Computed values

Within r2SCAN meta-GGA, LaVSi3 (No. 194) is found to have a Fermi-level DOS projected onto La 5d orbitals (per eV per La atom) of 0.076, a Fermi-level DOS projected onto La 4f orbitals (per eV per La atom) of 0.028, a Fermi-level DOS projected onto V 3d orbitals (per eV per V atom) of 0.42 and a Fermi-level DOS projected onto Si 3p orbitals (per eV per Si atom) of 0.062.